DFT (r2SCAN) run on UNpFeIr (space group F-43m, #216) finished: interband contribution to ε2 at 0.5 eV = 40, interband contribution to ε2 at 0.75 eV = 46, interband contribution to ε2 at 1 eV = 53, interband contribution to ε2 at 1.25 eV = 53, interband contribution to ε2 at 1.5 eV = 55, interband contribution to ε2 at 2 eV = 44
DFT (r2SCAN) run on Mg7Pd (space group R-3m, #166) finished: interband contribution to ε2 at 3 eV = 4.7, interband contribution to ε2 at 5 eV = 1.8
DFT (r2SCAN) run on HfZrTi2N4 (space group P2/m) finished: interband contribution to ε2 at 0.5 eV = 74, interband contribution to ε2 at 0.75 eV = 18, interband contribution to ε2 at 1 eV = 8.0, interband contribution to ε2 at 1.25 eV = 5.0, interband contribution to ε2 at 1.5 eV = 4.0, interband contribution to ε2 at 2 eV = 2.5
DFT (r2SCAN) run on Pd3Ag2Ga8 (space group P2/m, #10) finished: interband contribution to ε2 at 3 eV = 11, interband contribution to ε2 at 5 eV = 5.4
DFT (r2SCAN) run on PtAu3 (space group C2/m, #12) finished: interband contribution to ε2 at 0.5 eV = 23, interband contribution to ε2 at 0.75 eV = 19, interband contribution to ε2 at 1 eV = 26, interband contribution to ε2 at 1.25 eV = 24, interband contribution to ε2 at 1.5 eV = 20, interband contribution to ε2 at 2 eV = 15
r2SCAN+rVV10 run on Sr2InSnN (space group P21/m, #11) finished: interband contribution to ε2 at 0.5 eV = 0.00, interband contribution to ε2 at 0.75 eV = 0.06, interband contribution to ε2 at 1 eV = 0.58, interband contribution to ε2 at 1.25 eV = 10, interband contribution to ε2 at 1.5 eV = 13, interband contribution to ε2 at 2 eV = 12
DFT (r2SCAN) run on Sr2Pt4Ga3As (space group P-4m2) finished: interband contribution to ε2 at 0.5 eV = 58, interband contribution to ε2 at 0.75 eV = 44, interband contribution to ε2 at 1 eV = 30, interband contribution to ε2 at 1.25 eV = 29, interband contribution to ε2 at 1.5 eV = 34, interband contribution to ε2 at 2 eV = 15
DFT (r2SCAN) run on Zr7Te (space group Fm-3m, #225) finished: interband contribution to ε2 at 0.5 eV = 97, interband contribution to ε2 at 0.75 eV = 63, interband contribution to ε2 at 1 eV = 30, interband contribution to ε2 at 1.25 eV = 21, interband contribution to ε2 at 1.5 eV = 26, interband contribution to ε2 at 2 eV = 20
DFT (r2SCAN) run on Ti2NbTe (space group P4/mmm, #123) finished: interband contribution to ε2 at 0.5 eV = 34, interband contribution to ε2 at 0.75 eV = 41, interband contribution to ε2 at 1 eV = 42, interband contribution to ε2 at 1.25 eV = 41, interband contribution to ε2 at 1.5 eV = 31, interband contribution to ε2 at 2 eV = 19
DFT (r2SCAN) run on Th2Ag (space group I4/mcm, #140) finished: interband contribution to ε2 at 0.5 eV = 135, interband contribution to ε2 at 0.75 eV = 83, interband contribution to ε2 at 1 eV = 70, interband contribution to ε2 at 1.25 eV = 53, interband contribution to ε2 at 1.5 eV = 41, interband contribution to ε2 at 2 eV = 26
DFT (r2SCAN) run on MnCuGa (space group P63/mmc) finished: interband contribution to ε2 at 0.5 eV = 37, interband contribution to ε2 at 0.75 eV = 35, interband contribution to ε2 at 1 eV = 38, interband contribution to ε2 at 1.25 eV = 31, interband contribution to ε2 at 1.5 eV = 23, interband contribution to ε2 at 2 eV = 21
DFT (r2SCAN) run on MnCo2AuN (space group P4/mmm, #123) finished: interband contribution to ε2 at 3 eV = 12, interband contribution to ε2 at 5 eV = 11